Calculated properties

W_Ga defect near the interface between amorphous SiO2 and the amorphous InGaZnO4 beneath it, 6.1 Å from interface 1 on the amorphous InGaZnO4 side by r²SCAN (remark: one site in one model; shallow levels aren't counted; includes a wider rearrangement of the stack) -> most stable charge state over the full E_F range of the a-InGaZnO4 bandgap 3 e